Calculated properties

DFT (r2SCAN) gives lanthanum nickel silicide (La10NiSi5) (space group Fmm2, No. 42) an electrons per atom (filled shells, La 5d) of 2.2, a band centre from the Fermi level (filled shells, La 5d) of -1.57 eV, an electrons per atom (filled shells, La 4f) of 0.1, a band centre from the Fermi level (filled shells, La 4f) of -1.27 eV, an electrons per atom (filled shells, Ni 3d) of 8.8 and a band centre from the Fermi level (filled shells, Ni 3d) of -2.03 eV. hybrid DFT (HSE06) gives lanthanum niobium rhodium antimonide (LaNbRh2Sb2) (space group Pmn2_1, No. 31) a calculated least direct gap of 1.19 eV, a calculated band gap with spin-orbit coupling of 1.01 eV and a calculated least direct gap with spin-orbit coupling of 1.19 eV. DFT (r2SCAN) gives CaZr2Ir2 intermetallic (space group I4/mmm, No. 139) a permittivity at 633 nm (ε1) of 4.4 and a permittivity at 633 nm (ε2) of 12. DFT (r2SCAN) predicts that U2Rh2In intermetallic (space group P4/mbm, No. 127) (remark: metallic, and in good metals electrons carry most of the heat) has a bulk over shear modulus of 3.12, a longitudinal sound speed of 3.65 km/s, a transverse sound speed of 1.73 km/s, a mean sound speed of 1.94 km/s, a Debye temperature of 210 K and a minimum lattice thermal conductivity of 0.52 W/(m K).